Computed values

Calculations on tetragonal Fr2RbNbTe4 (space group I-42m) with r2SCAN+rVV10 yield an electron occupation of the 4p subshell per rubidium atom of 6.0, an occupied Rb 4p band center relative to the valence band maximum of -10.97 eV, an electron occupation of the 4d subshell per niobium atom of 4.0, an occupied Nb 4d band center relative to the valence band maximum of -1.66 eV, an electron occupation of the 5s subshell per tellurium atom of 1.8 and an occupied Te 5s band center relative to the valence band maximum of -9.74 eV.
With r2SCAN+U, we obtain for CaCuP4O12 (space group C2/c) an electron occupation of the 3d subshell per copper atom of 9.1, an occupied Cu 3d band center relative to the valence band maximum of -3.04 eV, an electron occupation of the 3p subshell per phosphorus atom of 1.1, an occupied P 3p band center relative to the valence band maximum of -5.84 eV, an electron occupation of the 2p subshell per oxygen atom of 5.0 and an occupied O 2p band center relative to the valence band maximum of -3.04 eV.
Calculations on PtGaGe (space group F-43m) with r²SCAN yield an electron occupation of the 4s subshell per germanium atom of 1.4, an occupied Ge 4s band centre relative to E_F of -8.65 eV, an electron occupation of the 4p subshell per germanium atom of 2.6 and an occupied Ge 4p band centre relative to E_F of -4.05 eV.
Calculations on monoclinic potassium scandium diphosphate (KScP2O7) (space group P21/c) with r²SCAN yield an electron occupation of the 2p subshell per oxygen atom of 5.0 and an occupied O 2p band center relative to the valence band maximum of -2.67 eV.
With r²SCAN, we obtain for NiCo2Se4 (space group Fd-3m) an electron occupation of the 3d subshell per nickel atom of 8.8, an occupied Ni 3d band centre relative to E_F of -1.74 eV, an electron occupation of the 3d subshell per cobalt atom of 7.8, an occupied Co 3d band centre relative to E_F of -1.79 eV, an electron occupation of the 4p subshell per selenium atom of 4.4 and an occupied Se 4p band centre relative to E_F of -4.05 eV.
Calculations on monoclinic Eu2OCl3 (space group C2/m) with r²SCAN yield an electron occupation of the 5d subshell per europium atom of 1.1, an occupied Eu 5d band centre relative to E_F of -3.82 eV, an electron occupation of the 4f subshell per europium atom of 6.4, an occupied Eu 4f band centre relative to E_F of -0.68 eV, an electron occupation of the 2p subshell per oxygen atom of 4.8 and an occupied O 2p band centre relative to E_F of -2.99 eV.
Calculations on VAlGe (space group P4/nmm) with r²SCAN yield an electron occupation of the 3d subshell per vanadium atom of 4.1, an occupied V 3d band centre relative to E_F of -2.29 eV, an electron occupation of the 3p subshell per aluminum atom of 2.0, an occupied Al 3p band centre relative to E_F of -5.06 eV, an electron occupation of the 4s subshell per germanium atom of 1.3 and an occupied Ge 4s band centre relative to E_F of -9.78 eV.
With r2SCAN+U, we obtain for monoclinic Bi6VO8(PO4)2 (space group C2) an electron occupation of the 6s subshell per bismuth atom of 1.8, an occupied Bi 6s band center relative to the valence band maximum of -8.55 eV, an electron occupation of the 6p subshell per bismuth atom of 1.3, an occupied Bi 6p band center relative to the valence band maximum of -4.10 eV, an electron occupation of the 3d subshell per vanadium atom of 3.0 and an occupied V 3d band center relative to the valence band maximum of -3.06 eV.
Calculations on NbZn4 (space group Imma) with r²SCAN yield an electron occupation of the 4d subshell per niobium atom of 5.3, an occupied Nb 4d band centre relative to E_F of -2.09 eV, an electron occupation of the 3d subshell per zinc atom of 10 and an occupied Zn 3d band centre relative to E_F of -7.64 eV.
Calculations on K4Ni(N3)6·2H2O (space group P-1) with r²SCAN yield an electron occupation of the 2p subshell per nitrogen atom of 3.2, an occupied N 2p band center relative to the valence band maximum of -4.74 eV, an electron occupation of the 1s subshell per hydrogen atom of 0.4 and an occupied H 1s band center relative to the valence band maximum of -8.53 eV.
Calculations on VMo2B4 (space group Immm) with r²SCAN yield an electron occupation of the 3d subshell per vanadium atom of 3.9, an occupied V 3d band centre relative to E_F of -3.14 eV, an electron occupation of the 4d subshell per molybdenum atom of 5.2, an occupied Mo 4d band centre relative to E_F of -3.88 eV, an electron occupation of the 2p subshell per boron atom of 2.5 and an occupied B 2p band centre relative to E_F of -5.86 eV.
Calculations on orthorhombic YbOsB2 (space group Pnma) with r²SCAN yield an electron occupation of the 5d subshell per ytterbium atom of 2.1, an occupied Yb 5d band centre relative to E_F of -3.81 eV, an electron occupation of the 4f subshell per ytterbium atom of 13.5, an occupied Yb 4f band centre relative to E_F of -0.58 eV, an electron occupation of the 5d subshell per osmium atom of 6.7 and an occupied Os 5d band centre relative to E_F of -3.32 eV.
With r2SCAN+rVV10, we obtain for triclinic C12H18ClIrO (space group P-1) an electron occupation of the 2p subshell per oxygen atom of 4.5, an occupied O 2p band center relative to the valence band maximum of -6.34 eV, an electron occupation of the 3p subshell per chlorine atom of 5.5 and an occupied Cl 3p band center relative to the valence band maximum of -2.10 eV.
Calculations on monoclinic Cr5Mn (space group C2/m) with r²SCAN yield an electron occupation of the 3d subshell per chromium atom of 5.0, an occupied Cr 3d band centre relative to E_F of -2.76 eV, an electron occupation of the 3d subshell per manganese atom of 5.6 and an occupied Mn 3d band centre relative to E_F of -3.57 eV.
With r²SCAN, we obtain for La4Cu3Au (space group Pmm2) an electron occupation of the 5d subshell per lanthanum atom of 2.3, an occupied La 5d band centre relative to E_F of -1.75 eV, an electron occupation of the 4f subshell per lanthanum atom of 0.1, an occupied La 4f band centre relative to E_F of -1.63 eV, an electron occupation of the 3d subshell per copper atom of 9.7 and an occupied Cu 3d band centre relative to E_F of -3.18 eV.
With r2SCAN+rVV10, we obtain for hexagonal FrSnSb (space group P63mc) an electron occupation of the 5p subshell per antimony atom of 3.6 and an occupied Sb 5p band center relative to the valence band maximum of -2.54 eV.